First-principles data

- TaS2(0001)/Sr2PdO3(101) interface: r2SCAN+rVV10 (remark: this method failed a lab check: work of separation) interface separation energy 0.894 J m⁻²
- WO3(001) with a Rh(111) overlayer: r2SCAN+rVV10 metal–substrate distance 1.95 Å
- I41/amd Mo2N(001) on Fm-3m CoO(100): r2SCAN+rVV10 d_min (film–substrate) 2.09 Å, interfacial dipole shift 0.551 eV
- PtSi(100) on top of Te2SO7(110): r2SCAN+rVV10 with HSE06 band edges (remark: this method failed a lab check: a barrier's change between two metals on one substrate) Schottky barrier to the conduction band 2.01 eV, Schottky barrier to the valence band 2.82 eV
- film of Ba2ZrO4(001) on Mg2NF(001): r2SCAN+rVV10 with HSE06 band edges barrier height for holes going from Ba2ZrO4 to Mg2NF -1.49 eV, barrier height for electrons going from Mg2NF to Ba2ZrO4 -0.548 eV
- TlIn2GaSe4 (I222): G₀W₀@r2SCAN (with r2SCAN's spin-orbit coupling added) calculated E_g^dir (G0W0+SOC) 1.01 eV, calculated ΔE_g (direct minus fundamental, SOC-corrected G0W0) 0.00 eV
- TiSe2(0001)/Pa(110) interface: r2SCAN+rVV10 interface separation energy 2.04 J m⁻², d_min (film–substrate) 2.82 Å, Φ(TiSe2) − Φ(Pa) 1.97 eV
- P21/c Pd7Se2(100) on Fm-3m Pd(111), fit 2: r2SCAN+rVV10 interface separation energy 2.61 J m⁻², d_min (film–substrate) 2.61 Å, Φ(Pd7Se2) − Φ(Pd) -0.186 eV
- Ba2ZrS4(001)/Ba3SiO5(001) interface: r2SCAN+rVV10 interface separation energy 0.755 J m⁻², d_min (film–substrate) 2.39 Å, interfacial dipole shift 1.79 eV
- LiOH(001)/Ca4Bi2O(001) interface: r2SCAN+rVV10 interface separation energy 0.543 J m⁻², d_min (film–substrate) 2.45 Å, interfacial dipole shift -3.26 eV
- Y3Ge5(010)/TaON(100) interface: r2SCAN+rVV10 d_min (film–substrate) 2.18 Å, interfacial dipole shift -1.53 eV
- Zr3Ru on a-HfO2: r²SCAN (remark: a learned potential made the glass) separated-electrode WF 3.37 eV, unrelaxed work of adhesion 3.50 J m⁻²
- vertical PbBi2Te4/HfNBr heterostructure of monolayers: r2SCAN+rVV10 with HSE06 band edges (remark: this method failed a lab check: barrier for holes) barrier height for holes going from HfNBr to PbBi2Te4 -1.45 eV
- YB12(100)/ScRh3(100) interface, lattice match 2: r2SCAN+rVV10 interface separation energy 6.10 J m⁻², d_min (film–substrate) 2.06 Å, Φ(YB12) − Φ(ScRh3) 0.455 eV
- a-SiO2/a-HfO2 (Be oxide layer): r²SCAN (remark: a learned potential made the glass) V_th shift 0.151 V, Δt (thickness added to the stack) 1.14 Å, formation energy E_f per cation (crystalline oxide reference) 0.498 eV
- PaAs(100)/TiN(100) interface: r2SCAN+rVV10 interface separation energy 1.80 J m⁻², d_min (film–substrate) 2.47 Å, Φ(PaAs) − Φ(TiN) 0.479 eV
- film of IrP3(100) on GaAs(100), lattice match 2: r2SCAN+rVV10 with HSE06 band edges barrier height for holes going from IrP3 to GaAs 0.873 eV, barrier height for electrons going from GaAs to IrP3 0.263 eV
- monolayer Sb2Te3 on NbSe2: r2SCAN+rVV10 with HSE06 band edges (remark: this method failed a lab check: a barrier's change between two contacts, against spectra) Schottky barrier to the conduction band 0.542 eV, Schottky barrier to the valence band 0.192 eV
- TaB2(10-11)/Cu2O(110) interface: r2SCAN+rVV10 (remark: this method failed a lab check: work of separation) interface separation energy 1.82 J m⁻²
- Al(111)/YB12(111) interface, lattice match 4: r2SCAN+rVV10 d_min (film–substrate) 2.17 Å
- c-BN(110)/Er2O2Se(01-11) interface: r2SCAN+rVV10 interface separation energy 0.887 J m⁻², d_min (film–substrate) 1.49 Å, interfacial dipole shift 1.07 eV
- ferroelectric orthorhombic HfO2(110)/cubic ZrO2(110) interface: r2SCAN+rVV10 interface separation energy 3.76 J m⁻², d_min (film–substrate) 2.12 Å, interfacial dipole shift 0.422 eV
- Er2Ni2Al (Immm), partner: Mg(0001), face: (1 0 0): r2SCAN+rVV10 work of adhesion to Mg(0001) (r2SCAN+rVV10) 1.93 J m⁻², W_ad/W_coh with Mg(0001) (r²SCAN+rVV10) 1.366, r2SCAN+rVV10 interfacial energy with Mg(0001) 0.55 J m⁻²
- MgTa2O6(100)/TiO2(100) [P42/mnm] interface: r2SCAN+rVV10 interface separation energy 2.75 J m⁻², d_min (film–substrate) 1.91 Å, interfacial dipole shift 0.403 eV